Simulation summary

titanium monosilicide (Pnma, No. 62), (111) face, outer planes as cut: Si/Ti/Si/Ti at depths of 0.0/0.6/0.8/1.0 Å, axes: 6.5 × 3.6 × 5.0 Å by optB88-vdW//rev-vdW-DF2 (remark: not checked against measurements) => work function 4.6 eV